DFT results

Task: estimate the ωB97M-V/SMD//B3LYP-D4 result for Zn–Se oxidation by H₂O₂(aq) in ZnSe modeled as the Zn(OH)(H₂O)₂-SeH cluster (3 further explicit waters, etchant at 1 mol/L, multistep oxidation) (remark: this method missed its lab check; probably too high, as this functional overestimates saddles with a long O-O bond; includes the metal's uptake of water; the metal may hold too few waters).
Answer: electronic energy of the second transition state relative to the separated reactants (Se-O forms, Zn-Se breaks, O-O breaks and H transfer) 43.6 kJ/mol

Task: estimate the ωB97M-V/SMD//B3LYP-D4 result for the aqueous cleavage of the Ge-Si bond of Ge(OH)2-Si on an edge of a ten-atom cage cut from silicon and capped with H, as on a (100) face, with Si elsewhere (a cluster model of SiGe) by F⁻ (3 further explicit waters, etchant at 1 mol/L, associative path) (remark: this method missed its lab check; no saddle was found, so a constrained structure stands in for it).
Answer: electronic energy of the second transition state relative to the separated reactants (Ge-Si breaks) 30.8 kJ/mol

Q: What does ωB97M-V/SMD//B3LYP-D4 give for the aqueous cleavage of the Si-Si bond of SiH₃-SiH₃ (a cluster model of silicon) by F⁻ (no further explicit waters, etchant at 1 mol/L, associative path) (remark: this method missed its lab check; no saddle was found, so a constrained structure stands in for it; with so few waters the separated reactants lie too high, so the etchant seems too reactive)?
A: The electronic energy of the second transition state relative to the separated reactants (Si-Si breaks) is -5.6 kJ/mol.

Q: What does ωB97M-V/SMD//B3LYP-D4 give for the Si(OH)₂F-CH₃ + H₂O₂ reaction in water (Si–C bond oxidation, low-k OSG cluster model) (3 further explicit waters, etchant at 1 mol/L, multistep oxidation) (remark: this method missed its lab check; probably too high, as this functional overestimates saddles with a long O-O bond)?
A: The electronic energy of the second transition state relative to the separated reactants (C-O forms, Si-C breaks and O-O breaks) is 101.7 kJ/mol.

Task: estimate the ωB97M-V/SMD//B3LYP-D4 result for Ge–Ge oxidation in Ge(GeH₃)(OH)F–GeH₃ (Ge cluster model) by HO₂⁻(aq) (3 further explicit waters, etchant at 1 mol/L, multistep oxidation) (remark: this method missed its lab check; probably too high, as this functional overestimates saddles with a long O-O bond).
Answer: electronic energy of the second transition state relative to the separated reactants (Ge-O forms, Ge-Ge breaks and O-O breaks) 3.8 kJ/mol